DFT results

Crystal; System; Theory; Remark; Result
amorphous oxide with a metal composition of In:Ga:Zn = 10:1:1; "In atom (neighbours O at 2.17, 2.18, 2.18, 2.23, 2.25 and 2.27 Å; nearest metal In at 3.08 Å; 4.69 Å from the defect) at an O vacancy (charge +1; the missing O was bonded to 3 In; nearest metals In at 2.0 Å, In at 2.2 Å, In at 2.3 Å, In at 3.1 Å and In at 3.6 Å)"; LAK on r2SCAN geometries; "a learned potential made the glass; it may ionize in a larger cell; this form is never the stable one in HSE06"; "atomic s spin population ρ_s in the PAW sphere 0.004 electrons; α minus β p-electron population in the atom's PAW sphere 0.001 electrons; d-orbital spin population in the atom's PAW sphere 0.000 electrons"
cyclo[C(CHCH)CCCHCHCH]* + O* → cyclo[C(CHC)CCCHCHCH]* + OH* on Mo(321); -; r2SCAN+rVV10//rev-vdW-DF2; the same calculation in rev-vdW-DF2 missed its lab check; activation energy relative to the separately adsorbed reactants 1.14 eV
W(110) surface covered by half a monolayer of oxygen on triply coordinated sites in a (2×1) pattern; "reaction BuSH → SBu* + H* (by S-H scission, with the H going to the surface's O; BuSH = butanethiol), 1.13 nm² periodic slab model"; r2SCAN+rVV10; -; "d_TS(H–O) of the bond formed in the reaction 1.37 Å; d_TS(S–H) of the bond cleaved in the reaction 1.54 Å; lower bound on the magnitude of the imaginary vibrational frequency at the transition state 1000 1/cm"
chlorinated (-111) facet of m-HfO2 carrying 9.2 Cl per square nanometre; reaction Hf(C2H5)3* + Cl* → Hf vacancy + HfCl(C2H5)3(g) at a top Hf atom (originally bonded to 4 O and 3 Cl), in-plane supercell area: 1.31 nm2; HSE06-D3(BJ)//r2SCAN+rVV10; "not checked against measurements; includes the strain of a crowded layer; may include a rearrangement of the surface"; desorption energy of the volatile etch product 1.80 eV
Y+Ta co-substituted HfO2 with the tetragonal P42/nmc structure (cation-site fractions: 3.12% Y, 3.12% Ta); cell and ions relaxed to zero stress, single Hf30YTaO64 SQS cell; r2SCAN+rVV10; -; density 10.416 g/cm3
heavily indium-doped 3C-SiC (F-43m) with 0.926% carbon-site substitution (4.5×10²⁰ cm⁻³); periodically repeated neutral dopants, lattice constants fixed at the undoped r2SCAN values, no SOC; r2SCAN meta-GGA; not checked against measurements; "calculated mean energy of the minority-spin In p level in the gap (above the valence band edge) 1.48 eV; calculated bottom of the minority-spin In p level in the gap (above the valence band edge) 1.42 eV; calculated top of the minority-spin In p level in the gap (above the valence band edge) 1.54 eV; filling of the minority-spin In p level in the gap 67 %; share on In of the minority-spin In p level in the gap 31 %"
elementary step CH3COH* + * → CH2COH* + H* on Rh(111); -; harmonic transition-state theory on optB88-vdW//rev-vdW-DF2; the same calculation in rev-vdW-DF2 missed its lab check on barriers; "log10 of the forward rate coefficient in s⁻¹ at 200 °C 6.7; log10 of the forward rate coefficient in s⁻¹ at 300 °C 7.6; log10 of the forward rate coefficient in s⁻¹ at 400 °C 8.2; lg(k_rev/s⁻¹) at 300 °C, site-normalised, unit coverages 7.6"
amorphous InGaZnO4 (cooled at 3 K/ps); "O atom (bonded to 1 In, 1 Ga and 1 Zn; to 2 In, 1 Ga and 1 Zn without the defect; 2.50 Å from the defect) at an O vacancy (charge +2; the missing O was bonded to 1 In, 1 Ga and 2 Zn; nearest metals Zn at 1.8 Å, Zn at 1.8 Å, Ga at 2.7 Å, In at 3.0 Å and Zn at 3.0 Å)"; HSE06 on r2SCAN geometries; "such values missed their lab check; a learned potential made the glass; includes a lasting rearrangement of the glass; the sign means little, as η is near 1"; ¹⁷O quadrupole coupling constant (C_Q) 4.25 MHz
gaseous TaF5(CO)⁻; doublet, anion of: carbonylpentafluorotantalum; ωB97X-D3(BJ); -; maximum F–Ta–F valence angle 170 deg
polar orthorhombic (Pca21) Hf0.5Zr0.5O2 with Ba on 6.25% of the cation sites and compensating vacancies on 3.12% of the O sites; σ = 0, Hf15Zr15Ba2O62 SQS (one configuration), monodomain, direction 1 = longest axis, direction 3 = +P defined from the fluorite structure; r2SCAN+rVV10; not checked against measurements; "elastic modulus C11 351 GPa; elastic modulus C22 325 GPa; elastic modulus C33 337 GPa; elastic modulus C23 106 GPa; elastic modulus C13 103 GPa; elastic modulus C12 128 GPa"
single gas-phase pair of neutral Mg and Pd atoms; classical trajectories on the repulsive branch of the lowest potential curve found, at the stated c.m. energy; scalar-relativistic CCSD(T); "not checked against measurements; less sure, as one determinant describes the pair poorly"; "cross section for momentum transfer at an energy of 1000 eV 1.05 Å²; cross section for momentum transfer at an energy of 3000 eV 0.503 Å²"
B(NMe2)3 adsorbed on bare Cu(111); coverage 1.14 × 10¹⁴ cm⁻², molecular state; rev-vdW-DF2; the same calculation in r2SCAN+rVV10 missed its lab check; adsorption energy (negative if bound) -0.78 eV
amorphous SiO2 film surface with an areal OH density of 4.1/nm²; "reaction O-H* + Ru(C6H6)(chd) → O-Ru(C6H6)(chd·H)* (Ru(C6H6)(chd) = (benzene)(1,3-cyclohexadiene)ruthenium) at a full inhibitor layer of acetic acid (bound by AcOH + OH* → C2H3O2* + H2O; 3.4 per nm²), less one molecule per cell,, 1.45 nm² periodic slab model"; r2SCAN+rVV10; "not checked against measurements; a spectator ligand has slipped on or left its metal; an unconfirmed saddle; one patch of a glass that a learned potential made; the slab has a lower form"; "transition-state energy relative to the separated reactants 0.92 eV; activation energy from the adsorbed state 1.67 eV; inhibitor-induced shift in transition-state energy (inhibited minus uninhibited surface, each at its best site) 1.25 eV"
O adatom on a bare RuO2(110) slab; 0.85/nm² coverage; RPBE; "the same calculation in r2SCAN+rVV10 missed its lab check; may include a change of the slab's magnetic state; the slab's magnetism is unchecked"; "adsorption energy (negative if bound) -3.75 eV; adsorption energy referenced to half a gas-phase O2 molecule -0.85 eV"
wurtzite beryllia; Zn incorporated on the Be sublattice; r2SCAN meta-GGA; -; "zinc Bader net charge at a total defect charge of 0 1.30 e; zinc Bader net charge at a total defect charge of -2 0.08 e"
wurtzite-phase ZnO; (0001) epitaxial film, in-plane biaxial strain +3%; DFT (PBEsol); the same calculation in r2SCAN+rVV10 missed its lab check; "optical dielectric constant normal to the c-axis 5.36; optical dielectric constant along the c-axis 5.27"